According to r2SCAN, the H_i-H_i associate in cubic CdTe (charge 0, D2d symmetry, local vibrational mode: the highest of 5, mainly a stretch of H-H) has a 1D anharmonic fundamental frequency along this mode of 3994 cm⁻¹, a first-overtone band position including anharmonicity of 7720 cm⁻¹, an anharmonic fundamental wavenumber with deuterium substituted for both hydrogen atoms of 2880 cm⁻¹, an anharmonic isotopic frequency ratio ν_H/νD of 1.387 and a relative anharmonic shift from the harmonic wavenumber of -6.0 %.

At the r2SCAN level, a vacancy of Ga next to interstitial H in zinc-blende GaSb (F-43m) (charge -2, C3v symmetry, local vibrational mode: the highest of 2, mainly a stretch of Sb-H) shows a 1D anharmonic fundamental frequency along this mode of 1817 cm⁻¹, a first-overtone band position including anharmonicity of 3531 cm⁻¹, a ν_anh(0→1) with D replacing H of 1310 cm⁻¹, an anharmonic isotopic frequency ratio ν_H/νD of 1.386 and a relative anharmonic shift from the harmonic wavenumber of -5.1 %.

According to r2SCAN, N on P's site next to interstitial H in zinc-blende InP (F-43m) (charge +1, C3v symmetry, local vibrational mode: the highest of 4, mainly a stretch of N-H) has a 1D anharmonic fundamental frequency along this mode of 3171 cm⁻¹, a first-overtone band position including anharmonicity of 6178 cm⁻¹, a ν_anh(0→1) with D replacing H of 2347 cm⁻¹, an anharmonic isotopic frequency ratio ν_H/νD of 1.351 and a relative anharmonic shift from the harmonic wavenumber of -4.8 %.

According to r2SCAN, the H_i-C_Si associate in zinc-blende SiGe (an ordered alloy, charge 0, C3v symmetry, local vibrational mode: the highest of 4, mainly a stretch of C-H) has a 1D anharmonic fundamental frequency along this mode of 2418 cm⁻¹, a first-overtone band position including anharmonicity of 4455 cm⁻¹, a ν_anh(0→1) with D replacing H of 1840 cm⁻¹, an anharmonic isotopic frequency ratio ν_H/νD of 1.315 and a relative anharmonic shift from the harmonic wavenumber of -10.9 %.